Ti2MoAl2 (#12) by r²SCAN => ΔEf -0.33 eV per atom
AgMg3Zn2 (Amm2) by r²SCAN => min. optical phonon freq. at Γ (imag. as negative) 79.70 cm-1
ZnZr6Sn (#187) by GGA-PBEsol => near-Fermi-level density of states (DOS, window half-width ≈ 0.2 eV) 0.855 states/eV per atom, polycrystalline shear modulus in the Voigt-Reuss-Hill approximation 43.16 GPa, VRH-averaged elastic modulus E 114.1 GPa, stiffness matrix element C11 162.4 GPa, stiffness matrix element C12 91.05 GPa, stiffness matrix element C13 66.29 GPa
MoZnAl2 (#119) by RPA@r²SCAN => ΔEf -0.27 eV per atom
KMgAgTe2 (#119) by GGA-PBEsol => harmonic average of the effective mass of holes over crystal directions 0.742 m₀, polycrystalline shear modulus in the Voigt-Reuss-Hill approximation 8.89 GPa, VRH-averaged elastic modulus E 23.73 GPa, stiffness matrix element C11 54.50 GPa, stiffness matrix element C12 8.66 GPa
CsMgSbBr6 (P312) by MS-PBEl => ΔEf -1.24 eV per atom
Ba3HfTiSnO9 (#156) by GGA-PBEsol => ε(0) 41.3
AcScTeO6 (P312), -2% uniaxial strain along [0001] by GGA-PBEsol => E(ε) − E(0) 2.112 meV/atom, σ (uniaxial, tension positive) -2.097 GPa